Computed values

r2SCAN gives Sc12Ni6Ge [#204] a magnetization of 0.027 T and a degree of spin polarisation at the Fermi energy of -25 %.
r2SCAN gives the (0 1 0) facet of ZrGa2 [#65] (terminated by Ga over Zr) a workfunction of 3.91 eV.
r2SCAN gives the (01-15) facet of rhombohedral AgTaO3 [#161] (terminated by half a layer of AgO over O and Ta) a surface energy averaged over both terminations of 1.04 J m⁻² and an average tensile surface stress (τ_11 + τ_22)/2 of 0.7 N/m.
HSE06 predicts that the (0 1 0) facet of CrVO4-type FePO4 (terminated by half a layer of Fe over 2 O, from the bulk band edges) has an electron affinity (EA) of 6.53 eV.